compound; space group; system; theory; result
Ru-Rh-Pd compound RuRh2Pd; R-3m, #166; (11-20) face, 6.7 Å film; HSE12; calculated band gap 0.0 eV
Ag2TeS2Se; Cmc21; (010) surface, 8.4 Å film; DFT-PBEsol; ionization energy 5.2 eV